DFT results

r2SCAN+U run on Fe3O8Zn2 (R-3m, No. 166) finished: ρ_calc = 5.03 g/cm³, energy above the convex hull of competing phases = 159 meV/atom
rev-vdW-DF2 run on BIN (P21/c, No. 14) finished: ρ_calc = 4.25 g/cm³, energy above the convex hull of competing phases = 8 meV/atom
DFT-r2SCAN run on Tl3Cu8S8 (Imm2), no spin finished: ρ_calc = 6.38 g/cm³, atomization energy per atom = 3.53 eV/atom, N(EF) = 0.614 per eV per atom
r2SCAN+rVV10 run on CdKP (P4/nmm, No. 129) finished: ρ_calc = 3.99 g/cm³, atomization energy per atom = 2.41 eV/atom